Formula; Symmetry; Case; Theory; Result
tetragonal diiron carbide (Fe2C); No. 140; at 8 GPa; PBEsol+DMFT; "highest long-lived on-site d-electron moment in the paramagnetic (PM) phase 0.724 μ_B; maximum instantaneous local moment of a d shell 1.888 μ_B; quasiparticle mass enhancement 2.007"
tetragonal TaCo4Al5 intermetallic; No. 123; (001) in-plane biaxial strain of +1%, no out-of-plane cell relaxation; vdW-DF2; "N(E) within ~0.2 eV of E_F 0.583 states/eV per atom; elastic strain energy 3.020 meV/atom; average in-plane stress (tensile positive) 3.479 GPa"